Compound & Functional & Remark & Defect segregation energy with respect to bulk Al$_3$Sc (negative = bound) [eV] \\
\hline
diffusion of the pair of substitutional Si and a vacancy on Al sites along the Σ5 (210)[001] symmetric tilt grain boundary in L12 Al3Sc & PBEsol & not checked against measurements & -1.34 \\